Bi₃O₂S₄Sb (Cm), pressure: 6 GPa by DFT (PBEsol) -> harmonic average of the effective mass of holes over crystal directions 0.838 mₑ
potassium lutetium sulfide (KLuS₂) (R3̄m) by TASK -> harmonic average of the effective mass of holes over crystal directions 0.590 mₑ
magnesium gallium sulfide (MgGa₂S₄) (R3m) by r2SCAN meta-GGA (remark: doubtful) -> harmonic average of the effective mass of holes over crystal directions 0.851 mₑ
zinc fluorotitanate (ZnTiF₆) (R3̄) by r2SCAN meta-GGA (remark: doubtful) -> harmonic average of the effective mass of holes over crystal directions 2.051 mₑ
MgCdTe2 (Amm2) by DFT (PBEsol) -> harmonic average of the effective mass of holes over crystal directions 0.348 mₑ, Voigt–Reuss–Hill shear modulus 9.13 GPa, isotropic Young's modulus in the Voigt–Reuss–Hill (VRH) scheme 23.86 GPa, Voigt-Reuss-Hill Poisson ratio ν_VRH 0.307, polycrystalline longitudinal sound velocity 2.606 km s⁻¹
AlHO₅S (C2/c) by DFT (PBEsol) (remark: doubtful) -> harmonic average of the effective mass of holes over crystal directions 2.440 mₑ
BaBiSe2F (P4/nmm), +1.5% uniaxial strain along [110], other dimensions held by DFT (PBEsol) (remark: doubtful: two programs disagree under PBEsol) -> harmonic average of the effective mass of holes over crystal directions 0.338 mₑ
C₈H₂F₄Se₄ (C2/m), pressure: 4.5 GPa by rVV10 (remark: doubtful) -> harmonic average of the effective mass of holes over crystal directions 2.582 mₑ